Relaxed structures from a DFT study of S on Sb's site at the Al core of the 30° Shockley partial in AlSb (F-43m)

They can include metastable forms and reference structures, such as a clean host or a free molecule. Learned potentials proposed many of the starting structures, and made any amorphous part.

The defect in the dipole's cell (Al288SSb287, charge -1), relaxed in r2SCAN:
576
Lattice="23.3494 -21.4254 1.0394 22.1577 21.4254 -0.9375 0 0 17.4789" pbc="T T T"
Sb 13.608 10.252 -0.399
Al 31.301 11.148 -0.327
Al 16.141 11.154 -0.275
Sb 16.163 13.852 -0.258
Sb 18.728 6.686 -0.211
Sb 26.312 6.674 -0.176
Al 21.257 7.564 -0.174
Al 28.825 7.564 -0.233
Sb 21.231 10.239 -0.189
Sb 28.795 10.233 -0.238
Al 23.757 11.127 -0.182
Al 18.715 14.701 -0.163
Al 26.284 14.698 -0.172
Sb 23.876 3.108 -0.091
Al 18.795 4.009 -0.139
Al 26.385 4.003 -0.115
Sb 23.762 13.802 -0.141
Sb 18.779 17.378 -0.067
Sb 26.311 17.37 -0.083
Al 16.565 0.445 0.035
Al 24.021 0.436 0.034
Al 21.318 18.285 -0.039
Sb 14.108 -0.495 0.115
Al 14.14 -3.176 0.285
Al 29.271 -3.117 0.259
Sb 31.907 -7.567 0.43
Sb 34.454 -3.921 0.429
Al 11.693 -6.861 0.484
Al 34.435 -6.624 0.535
Sb 11.707 -4.236 0.497
Sb 9.142 -7.626 0.65
Al 6.665 -3.138 0.8
Al 37.002 -3.061 0.916
Sb 6.725 -0.456 1.044
Sb 44.81 -0.455 1.147
Al 4.267 0.468 1.074
Al 42.317 0.464 1.211
Sb 37.151 -0.395 1.277
Sb 4.61 3.131 1.342
Al 7.195 3.97 1.451
Sb 7.243 6.662 1.523
Al 37.566 4.071 1.607
Sb 37.622 6.732 1.647
Al 9.792 7.531 1.714
Sb 12.44 3.059 1.84
Sb 35.061 3.26 1.818
Al 32.589 7.612 1.802
Sb 32.575 10.269 1.828
Al 12.338 11.163 1.766
Sb 14.909 6.678 1.87
Sb 30.095 6.678 1.941
Sb 17.42 10.262 1.925
Al 14.965 3.993 1.957
Al 30.156 4.005 2.009
Sb 22.531 6.677 2.019
Al 17.439 7.576 1.956
Al 25.05 7.564 2.011
Sb 25.018 10.236 2
Al 19.958 11.132 1.991
Al 27.537 11.125 1.957
Sb 19.97 13.811 2.026
Sb 27.531 13.793 1.995
Al 22.502 14.701 2.049
Sb 10.443 -0.689 2.119
Sb 32.729 -0.459 2.135
Sb 20.084 3.12 2.067
Sb 27.654 3.107 2.073
Al 22.602 4.003 2.082
Sb 22.546 17.377 2.139
Al 25.073 18.284 2.121
Sb 17.789 -0.456 2.248
Sb 25.314 -0.458 2.221
Al 20.275 0.449 2.225
Al 27.824 0.436 2.182
Al 12.841 0.425 2.261
Sb 20.381 -18.291 2.394
Al 22.913 -17.391 2.363
Sb 22.987 -14.715 2.445
Al 22.993 -6.688 2.449
Sb 22.933 -4.014 2.374
Al 17.893 -3.129 2.385
Al 25.453 -3.13 2.383
Al 17.974 -13.804 2.503
Al 25.521 -13.827 2.462
Sb 17.979 -11.136 2.529
Sb 25.545 -11.148 2.488
Al 28.082 -10.272 2.546
Al 20.497 -10.248 2.483
Sb 20.474 -7.576 2.462
Sb 28.071 -7.591 2.509
Al 15.438 -6.716 2.529
Sb 15.401 -4.046 2.469
Sb 30.559 -4.017 2.487
Al 33.081 -3.082 2.545
Al 30.601 -6.696 2.59
Al 35.037 0.722 2.611
Sb 33.163 -11.191 2.697
Al 12.951 -10.319 2.653
Sb 12.953 -7.675 2.662
Sb 35.709 -7.562 2.747
Al 10.433 -3.313 2.654
Al 7.889 -6.739 2.858
Sb 7.895 -4.079 2.942
Al 38.253 -6.697 2.976
Sb 38.311 -4.015 3.067
Al 40.875 -3.143 3.166
Sb 3 -0.458 3.222
Al 8.175 0.367 3.214
Al 0.523 0.461 3.279
Sb 41.113 -0.472 3.39
Al 38.628 0.419 3.457
Sb 8.513 3.032 3.621
Sb 38.792 3.107 3.744
Sb 11.075 6.6 3.924
Al 36.371 7.611 3.86
Al 11.089 3.885 3.976
Al 33.859 4.187 4.015
Sb 33.831 6.822 4
Al 13.604 7.545 4.033
Sb 13.609 10.245 3.974
Al 31.316 11.138 4.039
Al 28.835 7.572 4.132
Sb 28.802 10.24 4.13
Al 16.145 11.138 4.107
Sb 16.167 13.825 4.134
Sb 16.274 3.115 4.177
Sb 31.421 3.11 4.183
Al 18.794 4.013 4.232
Sb 18.726 6.692 4.158
Sb 26.322 6.673 4.192
Al 21.256 7.567 4.195
Sb 21.23 10.243 4.178
Al 23.756 11.132 4.187
Sb 23.762 13.807 4.223
Al 18.709 14.699 4.217
Al 26.286 14.705 4.193
Al 31.513 0.416 4.344
Sb 23.877 3.109 4.278
Al 26.386 4 4.253
Sb 18.764 17.377 4.314
Sb 26.326 17.376 4.273
Al 21.303 18.282 4.342
Sb 29.019 -0.462 4.42
Sb 21.541 -0.449 4.423
Al 16.504 0.445 4.402
Al 24.046 0.438 4.402
Sb 24.149 -18.291 4.543
Sb 14.029 -0.473 4.49
Al 19.137 -17.391 4.599
Al 26.7 -17.395 4.57
Sb 26.779 -14.716 4.65
Al 21.733 -13.821 4.639
Sb 24.259 -7.581 4.646
Al 19.21 -6.687 4.649
Sb 19.154 -4.015 4.581
Sb 26.73 -4.026 4.594
Al 14.12 -3.151 4.638
Al 21.661 -3.122 4.551
Al 29.252 -3.125 4.637
Sb 19.212 -14.715 4.674
Al 29.331 -13.856 4.739
Sb 29.361 -11.164 4.744
Sb 21.751 -11.144 4.667
Al 16.722 -10.25 4.727
Al 24.277 -10.257 4.67
Sb 16.701 -7.583 4.714
Al 26.787 -6.701 4.678
Sb 14.218 -11.161 4.828
Sb 31.912 -7.568 4.797
Al 11.68 -6.781 4.838
Sb 11.663 -4.136 4.846
Sb 34.475 -3.913 4.788
Al 31.898 -10.267 4.859
Al 34.443 -6.622 4.896
Sb 9.151 -7.626 5.015
Al 6.684 -3.121 5.161
Al 35.108 0.716 5.23
Al 37.052 -3.098 5.257
Sb 6.777 -0.447 5.364
Al 4.299 0.456 5.397
Sb 44.792 -0.46 5.565
Al 42.305 0.455 5.631
Sb 37.424 -0.47 5.693
Sb 4.621 3.122 5.7
Al 7.219 3.931 5.81
Sb 7.252 6.635 5.883
Al 37.596 4.083 5.955
Sb 37.632 6.741 6.026
Sb 35.111 3.229 6.135
Al 9.796 7.522 6.077
Al 12.337 11.164 6.135
Sb 10.283 -0.62 6.174
Sb 12.437 3.04 6.219
Sb 14.908 6.675 6.242
Al 32.586 7.633 6.218
Sb 32.574 10.288 6.222
Al 14.951 3.987 6.33
Al 30.144 4.018 6.348
Sb 30.092 6.69 6.314
Al 17.438 7.572 6.331
Sb 17.424 10.256 6.306
Al 27.539 11.13 6.324
Sb 20.083 3.121 6.437
Sb 27.646 3.11 6.447
Sb 22.532 6.677 6.386
Al 25.053 7.564 6.376
Sb 25.02 10.237 6.366
Al 19.961 11.129 6.361
Sb 19.979 13.806 6.396
Sb 27.535 13.799 6.359
Al 22.509 14.701 6.418
Sb 32.961 -0.391 6.482
Al 22.602 4.002 6.453
Sb 22.562 17.377 6.504
Al 25.09 18.287 6.48
Sb 25.28 -0.461 6.62
Sb 17.762 -0.448 6.609
Al 12.662 0.371 6.63
Al 20.258 0.449 6.589
Al 27.778 0.438 6.595
Al 22.903 -17.39 6.74
Sb 20.372 -18.294 6.77
Sb 22.986 -14.714 6.817
Al 25.519 -13.822 6.835
Sb 20.47 -7.572 6.841
Al 22.989 -6.688 6.825
Sb 15.377 -4.024 6.835
Sb 22.927 -4.015 6.754
Sb 30.586 -3.994 6.85
Al 17.874 -3.121 6.754
Al 25.446 -3.131 6.76
Al 17.98 -13.798 6.875
Sb 17.98 -11.13 6.906
Sb 25.549 -11.143 6.858
Al 28.086 -10.264 6.914
Al 20.497 -10.244 6.858
Sb 28.083 -7.58 6.876
Al 15.425 -6.694 6.898
Al 33.112 -3.041 6.891
Al 12.945 -10.288 7.024
Sb 12.932 -7.632 7.021
Al 30.615 -6.679 6.954
Al 10.393 -3.126 6.999
Sb 33.164 -11.197 7.065
Sb 35.706 -7.559 7.117
Al 7.891 -6.722 7.218
Sb 7.905 -4.067 7.302
Al 38.251 -6.701 7.358
Sb 38.302 -4.018 7.46
Al 40.863 -3.14 7.55
Sb 3.044 -0.456 7.574
Al 8.257 0.34 7.592
Al 0.563 0.458 7.652
Sb 41.055 -0.465 7.819
Al 38.57 0.476 7.949
Sb 8.511 3.026 8.004
Sb 38.78 3.145 8.135
Al 36.371 7.607 8.236
Al 11.077 3.893 8.335
Sb 11.076 6.607 8.294
Sb 13.611 10.254 8.345
Al 33.868 4.046 8.358
Sb 33.862 6.717 8.365
Al 13.604 7.551 8.401
Al 31.305 11.166 8.414
Sb 16.266 3.113 8.546
Sb 31.388 3.141 8.542
Sb 18.727 6.686 8.529
Al 28.829 7.571 8.506
Sb 21.233 10.241 8.548
Sb 28.799 10.242 8.5
Al 16.147 11.146 8.484
Sb 16.173 13.838 8.516
Al 31.62 0.485 8.631
Al 18.786 4.008 8.602
Al 26.386 4.004 8.628
Sb 26.316 6.676 8.565
Al 21.256 7.565 8.564
Al 23.759 11.13 8.555
Sb 23.767 13.806 8.592
Al 18.722 14.697 8.586
Al 26.289 14.706 8.558
Sb 26.329 17.378 8.641
Sb 23.875 3.11 8.653
Sb 18.791 17.374 8.673
Al 21.331 18.283 8.71
Sb 13.975 -0.46 8.845
Sb 21.502 -0.448 8.805
Sb 29.116 -0.449 8.759
Al 16.457 0.441 8.764
Al 24.011 0.437 8.79
Sb 24.16 -18.292 8.909
Al 26.711 -17.396 8.927
Al 21.643 -3.121 8.924
Al 19.14 -17.391 8.978
Sb 19.215 -14.715 9.047
Sb 26.784 -14.717 9.015
Al 21.736 -13.821 9.011
Sb 21.758 -11.144 9.038
Al 24.283 -10.254 9.04
Sb 24.269 -7.578 9.015
Al 19.194 -6.683 9.022
Al 26.798 -6.694 9.045
Sb 19.131 -4.01 8.954
Sb 26.746 -4.016 8.961
Al 14.091 -3.129 9.01
Al 29.272 -3.117 8.999
Al 29.337 -13.857 9.091
Sb 29.363 -11.165 9.107
Al 16.71 -10.247 9.099
Sb 16.681 -7.576 9.086
Sb 14.199 -11.15 9.204
Al 31.9 -10.267 9.223
Sb 31.91 -7.567 9.166
Al 11.659 -6.719 9.196
Sb 11.618 -4.07 9.184
Sb 34.454 -3.909 9.16
Al 34.438 -6.617 9.265
Sb 9.144 -7.605 9.382
Al 6.688 -3.124 9.521
Al 37.016 -3.089 9.636
Sb 6.789 -0.447 9.716
Al 4.319 0.46 9.759
Sb 44.832 -0.46 9.945
Al 42.335 0.45 10.003
Sb 37.227 -0.438 10.119
Sb 4.624 3.129 10.065
Al 7.211 3.967 10.156
Sb 7.25 6.663 10.248
Al 37.577 4.054 10.366
Sb 37.629 6.718 10.403
Al 9.799 7.535 10.443
Al 12.344 11.173 10.505
Sb 12.431 3.049 10.585
Sb 35.074 3.232 10.565
Sb 14.908 6.677 10.611
Al 32.596 7.617 10.555
Sb 32.574 10.28 10.573
Sb 10.274 -0.587 10.669
Al 14.944 3.99 10.697
Sb 30.098 6.688 10.684
Al 17.439 7.569 10.7
Al 25.046 7.563 10.749
Sb 25.018 10.236 10.737
Sb 17.428 10.253 10.676
Al 19.965 11.129 10.732
Al 27.536 11.13 10.693
Sb 27.531 13.798 10.729
Sb 20.071 3.116 10.808
Sb 27.658 3.11 10.816
Al 22.592 3.999 10.823
Al 30.158 4.014 10.751
Sb 22.526 6.674 10.758
Sb 19.986 13.807 10.768
Al 22.518 14.701 10.788
Sb 32.767 -0.428 10.887
Al 27.836 0.44 10.939
Sb 22.575 17.377 10.879
Al 25.107 18.288 10.853
Sb 25.324 -0.456 10.969
Sb 17.694 -0.444 10.997
Al 12.654 0.387 11.019
Al 20.206 0.444 10.97
Sb 20.384 -18.3 11.142
Al 22.916 -17.395 11.109
Sb 22.933 -4.013 11.115
Al 17.849 -3.115 11.128
Al 25.453 -3.129 11.124
Sb 22.992 -14.718 11.187
Al 17.976 -13.807 11.246
Al 25.526 -13.827 11.202
Sb 25.551 -11.148 11.228
Al 20.497 -10.248 11.224
Sb 20.473 -7.576 11.202
Sb 28.081 -7.585 11.245
Al 22.993 -6.688 11.19
Sb 15.346 -4.011 11.209
Sb 30.573 -4.007 11.226
Sb 17.98 -11.138 11.269
Al 28.088 -10.267 11.279
Al 15.407 -6.681 11.272
Al 30.612 -6.686 11.325
Al 33.092 -3.055 11.274
Al 35.115 0.686 11.344
Sb 33.169 -11.183 11.434
Al 12.926 -10.239 11.39
Sb 12.895 -7.57 11.399
Al 10.377 -3.103 11.376
Sb 35.716 -7.543 11.484
Al 7.886 -6.725 11.588
Al 38.256 -6.679 11.74
Sb 7.903 -4.072 11.667
Sb 38.324 -3.97 11.824
Al 40.905 -3.152 11.911
Al 8.204 0.409 11.91
Sb 3.104 -0.454 11.964
Al 0.609 0.454 12.036
Sb 41.081 -0.482 12.194
Al 38.571 0.36 12.337
Sb 8.483 3.073 12.362
Sb 38.773 3.058 12.527
Al 36.362 7.631 12.584
Al 11.061 3.897 12.69
Sb 11.073 6.61 12.665
Sb 33.84 6.794 12.748
Sb 13.611 10.25 12.714
Al 33.878 4.15 12.765
Al 13.603 7.547 12.771
Al 31.313 11.15 12.778
Sb 16.252 3.107 12.918
Sb 31.425 3.117 12.929
Sb 18.721 6.679 12.9
Sb 26.319 6.676 12.931
Al 21.251 7.56 12.936
Al 28.831 7.578 12.872
Sb 21.232 10.237 12.919
Sb 28.8 10.247 12.868
Al 16.147 11.14 12.85
Al 23.758 11.129 12.926
Sb 16.176 13.833 12.88
Al 26.295 14.704 12.932
Sb 23.874 3.109 13.016
Al 18.779 4 12.975
Al 26.383 4.002 12.992
Sb 23.771 13.805 12.964
Al 18.725 14.692 12.957
Sb 26.34 17.379 13.02
Sb 21.527 -0.451 13.143
Al 24.033 0.438 13.133
Al 31.563 0.429 13.106
Sb 18.788 17.368 13.055
Al 21.329 18.276 13.079
Sb 29.062 -0.455 13.171
Al 16.395 0.436 13.176
Sb 24.174 -18.292 13.281
Al 19.135 -17.425 13.348
Al 26.721 -17.394 13.294
Sb 19.141 -4.014 13.307
Sb 26.739 -4.024 13.33
Al 21.651 -3.123 13.285
Sb 13.879 -0.467 13.282
Sb 19.206 -14.741 13.413
Sb 26.792 -14.712 13.387
Al 21.73 -13.834 13.378
Sb 21.752 -11.155 13.404
Al 24.279 -10.261 13.407
Sb 16.691 -7.578 13.438
Sb 24.264 -7.584 13.382
Al 19.203 -6.685 13.382
Al 26.794 -6.701 13.415
Al 14.08 -3.132 13.404
Al 29.262 -3.121 13.376
Al 29.34 -13.835 13.459
Sb 14.205 -11.138 13.541
Sb 29.373 -11.142 13.477
Al 16.717 -10.245 13.458
Sb 31.937 -7.533 13.535
Sb 34.51 -3.836 13.531
Al 31.915 -10.242 13.593
Al 11.63 -6.67 13.602
Al 34.477 -6.579 13.634
Sb 11.573 -3.99 13.606
Sb 9.137 -7.613 13.754
Al 6.71 -3.148 13.893
Al 37.081 -2.968 13.997
Al 35.276 0.639 13.963
Sb 6.905 -0.47 14.088
Al 4.408 0.453 14.153
Sb 44.835 -0.466 14.301
S 37.439 -0.449 14.389
Al 42.348 0.455 14.371
Sb 4.632 3.13 14.439
Al 7.198 4.002 14.523
Sb 7.248 6.687 14.619
Al 37.59 4.123 14.691
Sb 37.628 6.769 14.75
Al 9.799 7.543 14.812
Sb 35.147 3.165 14.885
Al 32.582 7.631 14.949
Al 12.344 11.176 14.871
Sb 12.39 3.034 14.962
Sb 14.894 6.658 14.983
Sb 17.423 10.243 15.042
Sb 32.57 10.286 14.954
Al 14.933 3.966 15.07
Al 30.142 4.019 15.091
Sb 22.529 6.674 15.126
Sb 30.088 6.691 15.051
Al 17.43 7.557 15.07
Al 25.049 7.561 15.116
Sb 25.016 10.233 15.107
Al 19.961 11.121 15.101
Al 27.535 11.121 15.066
Sb 19.984 13.8 15.139
Sb 27.524 13.788 15.107
Sb 33.062 -0.389 15.235
Sb 20.082 3.116 15.174
Sb 27.644 3.111 15.183
Al 22.6 4 15.191
Al 22.515 14.696 15.158
Sb 22.571 17.372 15.248
Al 25.1 18.286 15.224
Sb 17.767 -0.457 15.322
Sb 25.284 -0.463 15.342
Al 20.261 0.445 15.313
Al 27.78 0.439 15.325
Sb 20.397 -18.298 15.512
Al 22.927 -17.389 15.476
Sb 22.929 -4.017 15.482
Al 17.876 -3.128 15.488
Al 25.448 -3.133 15.493
Al 12.642 0.399 15.522
Sb 22.993 -14.714 15.555
Al 17.985 -13.797 15.606
Al 25.527 -13.821 15.57
Sb 17.982 -11.131 15.633
Sb 25.554 -11.142 15.596
Al 20.499 -10.246 15.59
Sb 20.473 -7.575 15.568
Sb 28.089 -7.577 15.614
Al 15.428 -6.708 15.632
Al 22.992 -6.69 15.558
Sb 15.379 -4.039 15.562
Sb 30.594 -3.988 15.589
Al 12.938 -10.285 15.739
Al 28.091 -10.261 15.651
Sb 12.927 -7.63 15.725
Al 30.623 -6.674 15.694
Al 33.121 -3.041 15.652
Sb 33.169 -11.177 15.804
Sb 35.708 -7.54 15.856
Al 10.386 -3.261 15.919
Al 7.88 -6.752 15.966
Al 38.239 -6.648 16.068
Sb 7.872 -4.097 16.068
Sb 38.294 -3.929 16.19
Al 40.88 -3.134 16.278
Sb 3.099 -0.455 16.308
Al 0.61 0.457 16.378
Al 7.999 0.452 16.377
Sb 40.988 -0.454 16.497
Sb 10.382 -0.667 16.611
Al 38.482 0.46 16.572
Sb 8.457 3.096 16.732
Sb 38.764 3.13 16.842
Sb 11.065 6.615 17.037
Al 36.363 7.61 16.961
Al 11.056 3.905 17.079
Al 33.869 4.038 17.086
Sb 33.858 6.71 17.086
Al 13.601 7.549 17.141
Sb 16.275 3.108 17.283
Sb 31.39 3.132 17.276
Al 31.634 0.475 17.36
Sb 21.519 -0.453 17.522
Sb 29.119 -0.45 17.482
Sb 24.172 -18.291 17.65
Al 19.138 -17.401 17.705
Al 26.718 -17.395 17.669
Al 21.732 -13.825 17.747
Sb 19.148 -4.02 17.679
Sb 26.745 -4.018 17.696
Al 21.655 -3.124 17.655
Sb 19.207 -14.722 17.781
Sb 26.786 -14.716 17.755
Al 29.333 -13.848 17.842
Sb 21.754 -11.147 17.773
Al 16.716 -10.259 17.829
Al 24.281 -10.257 17.777
Sb 16.694 -7.591 17.812
Sb 24.267 -7.579 17.75
Al 19.205 -6.692 17.752
Al 26.797 -6.696 17.783
Sb 14.203 -11.156 17.915
Sb 29.361 -11.159 17.852
Al 31.899 -10.266 17.967
